{"formula": "tetragonal Ca3Sc2O6", "sg": "I4/mmm, No. 139", "xc": "r2SCAN+D3(BJ)", "effective mass of electrons [m₀]": 1.51}
{"formula": "tetragonal RbPN2", "sg": "I4/mcm, No. 140", "xc": "r²SCAN", "effective mass of electrons [m₀]": 0.45}
{"formula": "MgCd7SSe7", "sg": "P3m1", "xc": "LDA", "effective mass of electrons [m₀]": 0.07}
{"formula": "Ti2N2O", "sg": "Cmc21", "xc": "OFR2", "effective mass of electrons [m₀]": 0.94}
{"formula": "AgNa2YCl6", "sg": "R3", "xc": "PBEsol", "effective mass of electrons [m₀]": 0.96}
{"formula": "AlIn2GaS2Se4", "sg": "P1", "xc": "r2SCAN+D3(BJ)-ATM", "effective mass of electrons [m₀]": 0.21}
{"formula": "GePtO4", "sg": "I41md", "xc": "r²SCAN", "effective mass of electrons [m₀]": 0.46}
{"formula": "trigonal CsGaPH", "sg": "P3m1, No. 156", "xc": "PBEsol", "effective mass of electrons [m₀]": 0.15}
{"formula": "rhombohedral MgCd3Te3Se", "sg": "R3m, No. 160", "xc": "r²SCAN", "effective mass of electrons [m₀]": 0.13}
{"formula": "monoclinic RbCsTl2BrCl3", "sg": "Pm, No. 6", "xc": "LAK", "effective mass of electrons [m₀]": 0.49}
{"formula": "Cs2ZnTiTe4", "sg": "I-42m", "xc": "r2SCAN+SOC", "effective mass of electrons [m₀]": 1.26}
{"formula": "Lu3GaInN5", "sg": "Imm2", "xc": "r²SCAN", "effective mass of electrons [m₀]": 0.15}